{"compound": "orthorhombic Ag2Mg2Sc", "space_group": "Cmmm", "method": "r2SCAN", "formation energy [eV atom⁻¹]": -0.1}
{"compound": "monoclinic UBi2Tl2S6", "space_group": "C2/m", "method": "r²SCAN+rVV10", "formation energy [eV atom⁻¹]": -0.8}
{"compound": "cubic PuYRb2O6", "space_group": "Fm-3m", "method": "r2SCAN", "formation energy [eV atom⁻¹]": -2.7}
{"compound": "Sc5TiPt6", "space_group": "Immm", "method": "r2SCAN", "formation energy [eV atom⁻¹]": -1.2}
{"compound": "monoclinic UCs2Se3", "space_group": "C2/m", "method": "r²SCAN+rVV10", "formation energy [eV atom⁻¹]": -1.6}
{"compound": "monoclinic Mg3CaGe2", "space_group": "C2/m", "method": "r2SCAN", "formation energy [eV atom⁻¹]": -0.4}
{"compound": "orthorhombic SrBaP2O7", "space_group": "Pnma", "method": "r2SCAN", "formation energy [eV atom⁻¹]": -3.0}
{"compound": "HoMnTeO6", "space_group": "C2/c", "method": "r²SCAN+U", "formation energy [eV atom⁻¹]": -2.3}
{"compound": "CuOsF7", "space_group": "Imma", "method": "r²SCAN+U", "formation energy [eV atom⁻¹]": -2.0}
{"compound": "Ag3PtBr6F2", "space_group": "C2/m", "method": "r²SCAN+rVV10", "formation energy [eV atom⁻¹]": -0.6}
{"compound": "rhombohedral LaTlK2Br6", "space_group": "R3", "method": "r²SCAN+rVV10", "formation energy [eV atom⁻¹]": -1.9}
{"compound": "orthorhombic NpScAgSe4", "space_group": "Imma", "method": "r²SCAN+rVV10", "formation energy [eV atom⁻¹]": -1.4}
{"compound": "tetragonal NbTi2P2", "space_group": "P4/mbm", "method": "r2SCAN", "formation energy [eV atom⁻¹]": -1.1}
{"compound": "tetragonal Ir3NbLa2Ge4", "space_group": "P-4m2", "method": "r2SCAN", "formation energy [eV atom⁻¹]": -0.8}
{"compound": "monoclinic Sn4InMg", "space_group": "P2_1/c", "method": "r2SCAN", "formation energy [eV atom⁻¹]": 0.1}
{"compound": "monoclinic Cu2Tl2SeS3", "space_group": "C2", "method": "r2SCAN", "formation energy [eV atom⁻¹]": -0.3}